First-principles data

PBEsol run on In2AlP2As in Cm (remark: without LO-TO splitting) finished: ω_max(Γ) = 414 1/cm
PBEsol run on NbVAl6 in P4/mmm (remark: without LO-TO splitting) finished: ω_max(Γ) = 375 1/cm
PBEsol run on CdHg₃Zn₄Te₈ in P3m1 (remark: without LO-TO splitting) finished: ω_max(Γ) = 189 1/cm
PET-OMat-S (machine-learned potential) run on TaNb₃Mo₄ in Pmmm, uniaxially strained by -0.8% along [010] (remark: without LO-TO splitting) finished: ω_max(Γ) = 249 1/cm
PBEsol run on Si4GeSn3 in Cm, -1% uniaxial strain along [100] (remark: without LO-TO splitting) finished: ω_max(Γ) = 418 1/cm
r2SCAN run on wurtzite magnesium selenide, (0001)-plane biaxial strain: -1% (remark: without LO-TO splitting) finished: ω_max(Γ) = 302 1/cm
r2SCAN run on Nb₃Zn₂In in P4/mmm, in the Hf₃Zn₂In lattice (remark: without LO-TO splitting) finished: ω_max(Γ) = 204 1/cm
HSE06 run on NaCdIrH6 in F-43m, at 5 GPa (remark: without LO-TO splitting) finished: ω_max(Γ) = 2179 1/cm
PBEsol run on Lu₂Ni₂Te in P-6m2 (remark: without LO-TO splitting) finished: ω_max(Γ) = 271 1/cm
HSE06 run on Au₂AgZn in Fm-3m, at p = 16 GPa (remark: without LO-TO splitting) finished: ω_max(Γ) = 189 1/cm
B3LYP run on NaLiTeO₄ in I-4, uniaxially strained by +0.8% along [110] (remark: without LO-TO splitting) finished: ω_max(Γ) = 786 1/cm
PBEsol run on W₂MoPt in P4/mmm (remark: without LO-TO splitting) finished: ω_max(Γ) = 223 1/cm
PBEsol run on Ra₂SrCaBr₈ in C2/m, uniaxially strained by +3% along [010] (remark: without LO-TO splitting) finished: ω_max(Γ) = 161 1/cm
HSE06 run on GaAlB2P4 in Amm2, -2% biaxial strain in the (001) plane (remark: without LO-TO splitting) finished: ω_max(Γ) = 715 1/cm
Stillinger-Weber (force field) run on CdZnSeTe in P3m1 (remark: without LO-TO splitting) finished: ω_max(Γ) = 306 1/cm
PBEsol run on Ba₂HgO₂Br₂ in C2/m, uniaxially strained by +2.4% along [001] (remark: without LO-TO splitting) finished: ω_max(Γ) = 585 1/cm
PBEsol run on Cs2BaMnBr6 in P-3m1, on the lattice of Cs2SrMnBr6 (remark: without LO-TO splitting) finished: ω_max(Γ) = 192 1/cm
PBEsol run on CaSbAsO6 in P312 (remark: without LO-TO splitting) finished: ω_max(Γ) = 681 1/cm
PET-OMAD-S (machine-learned potential) run on In₂Al₃As₄P in R3m (remark: without LO-TO splitting) finished: ω_max(Γ) = 377 1/cm
LDA run on WAlO₄ in Cmmm (remark: without LO-TO splitting) finished: ω_max(Γ) = 900 1/cm
PBEsol run on Co2NbSi2 in I4/mmm, +2.4% biaxial strain in the (100) plane (remark: without LO-TO splitting) finished: ω_max(Γ) = 525 1/cm
PBEsol run on rhombohedral LaAlO3 in R-3c, -0.8% uniaxial strain along [0001] (remark: without LO-TO splitting) finished: ω_max(Γ) = 756 1/cm
r2SCAN run on Ga4BAs5 in I-4m2, +1% uniaxial strain along [100] (remark: without LO-TO splitting) finished: ω_max(Γ) = 573 1/cm
HSE06 run on Ti2Rh in I4/mmm, -2% uniaxial strain along [001] (remark: without LO-TO splitting) finished: ω_max(Γ) = 383 1/cm